{"compound": "Nb2TiC2", "space_group": "R-3m, rhombohedral", "method": "r2SCAN", "formation enthalpy [eV/atom]": -0.8}
{"compound": "Ta3Lu2Ba6TlO18", "space_group": "C2/m, monoclinic", "system": "(11-2)-oriented surface", "method": "r2SCAN", "surface formation energy [J m⁻²]": 1.2}